First-principles data

Task: estimate the rev-vdW-DF2 result for Ge3BiGaTe6 in R3m (+2.4% biaxial strain in the (0001) plane).
Answer: strain component in the direction normal to (0001) -2.949 %

Task: estimate the GGA-PBEsol result for ZnS in No. 186 (under biaxial strain of +0.8% in the (0001) plane).
Answer: strain component in the direction normal to (0001) -0.512 %

Q: What does GGA-PBEsol give for Hf2CN in No. 166 (under biaxial strain of -1% in the (0001) plane)?
A: The strain component in the direction normal to (0001) is 0.608 %.

Q: What does GGA-PBEsol give for GeSi2C2 in R3m (+1.6% biaxial strain in the (0001) plane)?
A: The strain component in the direction normal to (0001) is -0.752 %.

Task: estimate the GGA-PBEsol result for ordered GaAs0.25Sb0.75 in No. 160 (under biaxial strain of +4.5% in the (0001) plane).
Answer: strain component in the direction normal to (0001) -2.126 %

Task: estimate the DFT-LDA result for LaNdO3 in No. 156 (under biaxial strain of +0.8% in the (0001) plane).
Answer: strain component in the direction normal to (0001) -1.026 %

Task: estimate the GGA-PBEsol result for Bi2RuFeO6 in No. 146 (under biaxial strain of -2% in the (0001) plane).
Answer: strain component in the direction normal to (0001) 3.946 %

Q: What does GGA-PBE give for ordered AlP0.5As0.5 in No. 166 (under biaxial strain of -1% in the (0001) plane)?
A: The strain component in the direction normal to (0001) is 0.817 %.

Q: What does GGA-PBE give for Cd2AsCl in No. 156 (under biaxial strain of +1.2% in the (0001) plane)?
A: The strain component in the direction normal to (0001) is -1.216 %.

Q: What does GGA-PBE give for LuYAl2O6 in No. 155 (under biaxial strain of -2% in the (0001) plane)?
A: The strain component in the direction normal to (0001) is 1.042 %.

Task: estimate the GGA-PBE result for Pb2SnTiO6 in No. 160 (under biaxial strain of -2% in the (0001) plane).
Answer: strain component in the direction normal to (0001) 1.331 %

Q: What does GGA-PBE give for HfMn6Sn6 in No. 191 (under biaxial strain of -0.75% in the (0001) plane)?
A: The strain component in the direction normal to (0001) is 0.308 %.

Task: estimate the GGA-PBEsol result for InAlSb2 in P3m1 (-1% biaxial strain in the (0001) plane).
Answer: strain component in the direction normal to (0001) 0.524 %

Q: What does GGA-PBE give for Cs2O in R-3m (-1% biaxial strain in the (0001) plane)?
A: The strain component in the direction normal to (0001) is 0.640 %.

Q: What does GGA-PBEsol give for Ru3Pt in No. 187 (under biaxial strain of -1% in the (0001) plane)?
A: The strain component in the direction normal to (0001) is 0.747 %.

Task: estimate the GGA-PBEsol result for hcp Co (under biaxial strain of +2% in the (0001) plane).
Answer: strain component in the direction normal to (0001) -1.083 %